r2SCAN meta-GGA run on Hf4InGaN2 (space group P-6m2) finished: lattice parameter a = 3.214 Å, unit-cell parameter c = 14.28 Å, D_calc = 12.05 g/cm^3, mean nearest-neighbor separation = 2.421 Å